DFT results

formula; functional; remark; result
CaS(100)/PrOCl(001); r²SCAN+rVV10; -; "work of separation 0.721 J m⁻²; d_min (film–substrate) 2.72 angstrom; interface dipole -0.562 eV"
Li₃PO₄(101)/LiRhO₂(101̄4); r²SCAN+rVV10; -; "work of separation 1.19 J m⁻²; d_min (film–substrate) 1.89 angstrom; interface dipole -0.468 eV"
Fm-3m LiCl(100) on Fm-3m Li2S(111); r²SCAN+rVV10; -; "work of separation 0.374 J m⁻²; d_min (film–substrate) 2.44 angstrom; interface dipole 0.504 eV"
I4/mcm Hf2Si(101) on P63mc AlN(10-10); r²SCAN+rVV10; this method failed a lab check: work of separation; work of separation 2.84 J m⁻²
CrB(111)/AlN(101̄0); r²SCAN+rVV10; this method failed a lab check: work of separation; work of separation 2.15 J m⁻²
HfRu(110)/ZnF₂(110), lattice match 4; r²SCAN+rVV10; this method failed a lab check: work of separation; work of separation 1.61 J m⁻²
Mo₂N(100)/AgCuS(010); r²SCAN+rVV10; this method failed a lab check: work of separation; work of separation 1.93 J m⁻²
hexagonal Co(0001)/SiO₂(101) (I4̄2d); r²SCAN+rVV10; this method failed a lab check: work of separation; work of separation 1.11 J m⁻²
SrSnO₃(010)/Sr₂TiO₄(001); r²SCAN+rVV10; -; "work of separation 2.88 J m⁻²; d_min (film–substrate) 2.09 angstrom; interface dipole 2.28 eV"
SrO(100)/LiCoO₂(101̄4); r²SCAN+rVV10; -; "work of separation 0.842 J m⁻²; d_min (film–substrate) 2.06 angstrom; interface dipole -1.32 eV"
Pm-3m RuAl(100) on Fm-3m SrO(100); r²SCAN+rVV10; this method failed a lab check: work of separation; work of separation 1.44 J m⁻²
Im-3m V(111) on Pnma IrGe(101); r²SCAN+rVV10; -; "work of separation 5.12 J m⁻²; d_min (film–substrate) 2.38 angstrom; V_CPD -1.32 eV"
Ni₂Si(100)/BAs(110); r²SCAN+rVV10; this method failed a lab check: work of separation; work of separation 2.24 J m⁻²
MoP₂(111)/WP₂(111), lattice match 2; r²SCAN+rVV10; -; "work of separation 3.94 J m⁻²; d_min (film–substrate) 2.48 angstrom; V_CPD 0.220 eV"
Fm-3m Rb2O(100) on Fm-3m NaH(100); r²SCAN+rVV10; -; "work of separation 0.130 J m⁻²; d_min (film–substrate) 3.07 angstrom; interface dipole -0.149 eV"
tetragonal BaTiO₃(100)/CaS(100); r²SCAN+rVV10; -; "work of separation 1.78 J m⁻²; d_min (film–substrate) 2.43 angstrom; interface dipole 0.351 eV"
ScAl₃N₄(010) [wurtzite (11-20)]/GdTaO₄(001); r²SCAN+rVV10; -; "work of separation 2.78 J m⁻²; d_min (film–substrate) 1.79 angstrom; interface dipole -1.64 eV"
ZrB₂(112̄0)/GaP(100), lattice match 2; r²SCAN+rVV10; this method failed a lab check: work of separation; work of separation 2.56 J m⁻²
GaP(110)/La₂Si₂O₇(011); r²SCAN+rVV10; -; "work of separation 0.836 J m⁻²; d_min (film–substrate) 1.96 angstrom; interface dipole 2.87 eV"
LiCl(100)/LaBO₃(101); r²SCAN+rVV10; -; "work of separation 0.520 J m⁻²; d_min (film–substrate) 1.88 angstrom; interface dipole 0.821 eV"
SnS(100)/hexagonal MoTe₂(0001); r²SCAN+rVV10; -; "work of separation 0.391 J m⁻²; d_min (film–substrate) 3.58 angstrom; interface dipole -0.0521 eV"
Li₂Se(110)/tetragonal PbTiO₃(100); r²SCAN+rVV10; -; "work of separation 0.985 J m⁻²; d_min (film–substrate) 2.07 angstrom; interface dipole 0.899 eV"
CaWO₄(001)/SrWO₄(001); r²SCAN+rVV10; -; "work of separation 1.47 J m⁻²; d_min (film–substrate) 2.42 angstrom; interface dipole 0.481 eV"
HfS₂(0001)/PtS(110), lattice match 2; r²SCAN+rVV10; -; "work of separation 0.440 J m⁻²; d_min (film–substrate) 2.41 angstrom; interface dipole -0.771 eV"
Pm-3m TbZn(110) on Fm-3m CaSe(100); r²SCAN+rVV10; this method failed a lab check: work of separation; work of separation 0.793 J m⁻²
Fm-3m PbF2(110) on I-42m Cu2HgSiTe4(001); r²SCAN+rVV10; -; "work of separation 0.302 J m⁻²; d_min (film–substrate) 2.07 angstrom; interface dipole -0.745 eV"
Pnma Ni3B(011) on F-43m ZnS(110); r²SCAN+rVV10; this method failed a lab check: work of separation; work of separation 1.98 J m⁻²
Sr₃SnO(100)/PrHg(100); r²SCAN+rVV10; -; "work of separation 1.50 J m⁻²; d_min (film–substrate) 3.32 angstrom; V_CPD 0.242 eV"
ZrC(100)/Ta₂C(101̄0), lattice match 2; r²SCAN+rVV10; -; "work of separation 3.47 J m⁻²; d_min (film–substrate) 2.17 angstrom; V_CPD -0.240 eV"
MgBr₂(0001)/ZnCN₂(110); r²SCAN+rVV10; -; "work of separation 0.220 J m⁻²; d_min (film–substrate) 3.19 angstrom; interface dipole -0.314 eV"
W(110)/Nb₂O₅(110); r²SCAN+rVV10; this method failed a lab check: a work of adhesion's change between two substrates; "work of separation 1.77 J m⁻²; Wad (capped at 2γ_metal) 1.77 J m⁻²; Young–Dupré contact angle 123 deg"
KN₃(100)/Gd₂O₃(110); r²SCAN+rVV10; -; "work of separation 0.632 J m⁻²; d_min (film–substrate) 2.51 angstrom; interface dipole -0.0216 eV"